First-principles data

r2SCAN+SOC run on Cu₃VTe₂S₂ (space group Cmm2, No. 35) (remark: The undoped crystal's own electrons and holes change the coefficient by 10 μV/K or more up to 10¹⁸ per cm³ at 600 K and up to 10¹⁹ at 900 K, and the second set's often at heavier doping and lower temperature too. Those values hang on the gap, and on giving electrons and holes the same relaxation time. r2SCAN usually makes a gap too narrow) finished: conductivity-to-relaxation-time ratio (undoped, a direction, 600 K) = 0.019 ×10¹⁸ per Ω m s, conductivity-to-relaxation-time ratio (undoped, a direction, 900 K) = 0.29 ×10¹⁸ per Ω m s, σ_b/τ (undoped, 600 K) = 0.014 ×10¹⁸ per Ω m s, σ_b/τ (undoped, 900 K) = 0.24 ×10¹⁸ per Ω m s, undoped conductivity σ along lattice vector c divided by scattering time τ at 600 K = 0.010 ×10¹⁸ per Ω m s, undoped conductivity σ along lattice vector c divided by scattering time τ at 900 K = 0.15 ×10¹⁸ per Ω m s